Task: estimate the vdW-DF-C09 result for Zn2AsI (space group R3m).
Answer: lowest optical phonon at the zone centre (negative if imaginary) 49.26 cm⁻¹